Calculated properties

Calculations on α-NaFeO2 (R-3m) with r2SCAN+U+rVV10 yield a computed least direct gap of 2.06 eV.
With r2SCAN+rVV10, we obtain for AlMoO3(PO4) (P213) a computed least direct gap of 3.67 eV.
Calculations on tetragonal SrI$_2$Br$_4$ (I4/mcm) with r2SCAN+rVV10 yield a computed least direct gap of 0.72 eV.
With HSE06, we obtain for tetragonal H$_4$Si$_5$C$_2$O$_8$ (I$\bar{4}$) a computed least direct gap of 7.25 eV.